Computed values

formula & space group & theory & result \\
\hline
Fe2GeO5 & I41/amd & DFT-r2SCAN & maximum local magnetic moment 3.92 μB; spontaneous magnetization 0.00 T; energetic preference for ferromagnetism over the lowest-lying alternative ordering -89 meV per magnetic atom \\
ZrCo$_{5}$ & F$\bar{4}$3m, No. 216 & DFT-PBE & maximum local magnetic moment 1.72 μB; spontaneous magnetization 1.02 T; absolute spin polarisation at the Fermi level 69 %; energetic preference for ferromagnetism over the lowest-lying alternative ordering 102 meV per magnetic atom \\